revTPSS run on monoclinic MnC₂O₆ in P2₁/c, antiferromagnetic order between adjacent (001) planes finished: largest local spin magnetic moment μ_spin = 2.849 μB
DFT-r2SCAN run on LiCoHf2F11 in C2/m finished: largest local spin magnetic moment μ_spin = 2.790 μB
DFT-PBEsol run on monoclinic MnCoW₂O₈ in P2, -2.25% uniaxial strain parallel to [001] finished: largest local spin magnetic moment μ_spin = 4.090 μB, strain energy = 3.790 meV per atom, uniaxial stress (+ tensile, − compressive) = -4.779 GPa
PBE+U run on orthorhombic ScAg₂CoF₇ in Imma finished: largest local spin magnetic moment μ_spin = 2.790 μB
BLYP run on LaTiFe4Si4 in C2/m, -1.5% uniaxial strain along [010] (remark: doubtful) finished: largest local spin magnetic moment μ_spin = 0.226 μB
DFT-PBEsol run on rhombohedral ZnMn₃O₇ in R-3, (0001)-plane biaxial strain: -1% finished: largest local spin magnetic moment μ_spin = 2.393 μB, strain energy = 2.563 meV per atom, avg. in-plane stress (+ = tension) = -3.494 GPa
DFT-PBEsol run on orthorhombic MnFeF₄ in Cmmm finished: largest local spin magnetic moment μ_spin = 4.493 μB
DFT-r2SCAN run on rhombohedral Cr₈TlO₁₃ in R-3 finished: largest local spin magnetic moment μ_spin = 2.830 μB